DFT results

3C-SiC, Nb-for-C substitution, q = +3, Nb relaxed into a vacancy–Nb_i-like complex, phonon–electron scattering omitted, n_def = 1 × 10^20 cm^-3 | r²SCAN + T-matrix and Boltzmann transport (remark: this method missed its lab check on dopants that give free carriers; the defect's scattering is probably a little low; may not be converged in the phonon mesh) | phonon thermal conductivity degradation (T = 300 K): 69 % | excess thermal resistivity at 300 K: 4.4 m K/kW